Simulation summary

According to transition-state theory on optB88-vdW//r²SCAN+rVV10, the reaction O-[C4H12NSi]* + WCl5 → O-WCl4* + [C4H12NSi]Cl at a full inhibitor layer of bis(dimethylamino)dimethylsilane (bound by SiMe2(NMe2)2 + H* → SiC4H12N* + C2H7N; 1.8 per nm²) on amorphous Al2O3 surface with an OH density of 7.2 nm⁻² (supercell area 1.11 nm², p_gas = 10 Pa) (remark: not checked against measurements; from a constrained structure, not a true saddle; one patch of a glass that a learned potential made; the slab has a lower form; the true top may be higher; with estimated vibrations) has a base-10 logarithm of the reverse rate coefficient in s⁻¹ at 400 °C of 7.6 and a base-10 logarithm of the reactive sticking coefficient, 400 °C of -1.4.
According to transition-state theory on r²SCAN+rVV10, the reaction Ru(dmpd)* + H2 → RuH(dmpd)* + H* (with that H on an atom that held the fragment) on β-Si3N4(0001) with 6.0 OH and 6.0 NH per nm², carrying the product of O-H* + Ru(dmpd)2 → O-Ru(dmpd)* + Hdmpd (supercell area 1.50 nm², p_gas = 10 Pa) (remark: not checked against measurements; the precursor's own reaction is doubtful; the product can fall back, so it assumes a further step that takes 1 s; the slab has a lower form) has a log10 of the net rate per site in s⁻¹ at 150 °C, ignoring competing reactions of -12.6, a log10 of the net rate per site in s⁻¹ at 250 °C, ignoring competing reactions of -12.3, a log10 of the net rate per site in s⁻¹ at 350 °C, ignoring competing reactions of -12.1 and a log10 of the net rate per site in s⁻¹ at 450 °C, ignoring competing reactions of -11.9.
At the optB88-vdW//r²SCAN+rVV10 level, the reaction [C4H9S]* + Hf(OiPr)4 → OiPr* + [C4H9S]Hf(OiPr)3 (Hf(OiPr)4 = tetraisopropoxohafnium) at a full inhibitor layer of butanethiol (bound by BuSH → C4H9S* + ½ H2; 6.1 per nm²) on bare W(110) (1.48 nm² cell) (remark: not checked against measurements; a surface atom is drawn up, over an unknown barrier; an inhibitor lifts off the surface, over an unknown barrier; from a constrained structure, not a true saddle) shows an apparent activation energy relative to the separated reactants of 8.63 eV and a ΔE‡ (from the adsorbed state) of 9.64 eV.
According to rev-vdW-DF2//r²SCAN+rVV10, an inhibitor layer of CF3C2H4SH (bound by CF3C2H4SH → C3H4SF3* + ½ H2) on clean TiN(100) (supercell area of 1.78 nm²) (remark: r2SCAN+rVV10 missed its lab check on layers' densities and losses; its electronic state is in doubt; the full layer is bonded otherwise than a lone molecule) has a maximum coverage before sites run out or added molecules gain over 0.7 eV less than the first of 5.6 molecules per nm².
At the transition-state theory on r²SCAN+rVV10 level, the reaction O-H* + ZrCl4 → O-ZrCl3* + HCl at a full inhibitor layer of aniline (bound by aniline + OH* → C6H6N* + H2O; 4.2 per nm²) on amorphous HfO2 with 6.7 OH per nm² (1.19 nm² cell, gas at 10 Pa) (remark: not checked against measurements; one patch of a glass that a learned potential made; with estimated vibrations) shows an Arrhenius activation energy of the reaction from the adsorbed state at 250 °C of 1.21 eV, a log10 A (s⁻¹), reaction from the adsorbed state, 250 °C of 13.1, a log k (base 10, k in s⁻¹) for the surface reaction from the adsorbed state at 250 °C of 1.5, a base-10 logarithm of the reverse rate coefficient in s⁻¹ at 250 °C of 1.5 and a base-10 logarithm of the reactive sticking coefficient, 250 °C of -11.0.
According to transition-state theory on r²SCAN+rVV10, the reaction Ru(EtCp)2 → C14H17Ru* + H* (by C-H scission, on the surface's metal atoms; Ru(EtCp)2 = bis(ethylcyclopentadienyl)ruthenium) at a full inhibitor layer of (dimethylamino)trimethylsilane (bound by SiMe3(NMe2) → SiC3H9* + C2H6N*; 1.1 per nm²) on Ru(0001), with a quarter layer of O in hcp hollows (2×2) (1.76 nm² cell, gas at 10 Pa) (remark: not checked against measurements; assumes that the H is carried off; the inhibitors move aside, over an unknown barrier; with estimated vibrations) has a log10 of the net rate per site in s⁻¹ at 150 °C, ignoring competing reactions of 0.1, a log10 of the net rate per site in s⁻¹ at 250 °C, ignoring competing reactions of 0.0 and a log10 of the net rate per site in s⁻¹ at 350 °C, ignoring competing reactions of 0.0.
According to transition-state theory on HSE06-D3(BJ)//r²SCAN+rVV10, the reaction Ru(C6H6)(chd) → Ru(C6H6)* + chd (Ru(C6H6)(chd) = (benzene)(1,3-cyclohexadiene)ruthenium) on hydroxylated m-ZrO2(-111) with 4.5 bridging OH/nm² (supercell area 1.33 nm², p_gas = 10 Pa) (remark: r2SCAN+rVV10 missed its lab check on sticking probabilities; a lower path may exist) has an Arrhenius activation energy of the reaction from the adsorbed state at 250 °C of 2.04 eV, a log k (base 10, k in s⁻¹) for the surface reaction from the adsorbed state at 250 °C of -6.9, a base-10 logarithm of the reverse rate coefficient in s⁻¹ at 250 °C of 6.0 and a base-10 logarithm of the reactive sticking coefficient, 250 °C of -14.5.
According to rev-vdW-DF2//r²SCAN+rVV10, the reaction Ru(chd)(CO)3 → Ru(chd)(CO)2* + CO* (Ru(chd)(CO)3 = tricarbonyl(1,3-cyclohexadiene)ruthenium) at a full inhibitor layer of acetylacetone (enol) (bound by Hacac → C5H7O2* + ½ H2; 2.7 per nm²), less one molecule per cell, on bare copper(111) (supercell area of 1.48 nm²) (remark: not checked against measurements; the inhibitors move aside, over an unknown barrier) has an apparent activation energy relative to the separated reactants of -0.21 eV, a ΔE‡ (from the adsorbed state) of 0.56 eV, a TS energy on the inhibited surface relative to that on the uninhibited surface, each at its best site of 0.22 eV and a ΔEr for forming the adsorbed products from the non-interacting reactants of -1.01 eV.